With r²SCAN, we obtain for Ni_Ru in SrRu2O6 [P-31m] (substituted fraction x = 1/6) a lattice constant a of 5.182 Å, a lattice constant c of 5.185 Å, a mean distance from the doped site to its 6 nearest neighbours of 1.869 Å and a change in volume per atom of -1.923 %.
With HSEsol, we obtain for a (11-20) film of PtAg3 (about 8 Å thick ({110} on the underlying cubic axes), with Au for the outermost Ag) a calculated band gap of 0.0 eV.
Calculations on Va_B (q = 0) in YNi5B2 [Immm] (32-site supercell) with SOGGA11 yield a density of states within about 0.4 eV of the Fermi level of 0.619 states/eV per atom.
Calculations on Al2PBi [I-42d] with PBEsol+D3(BJ) yield an energy of formation of -0.1 eV/atom.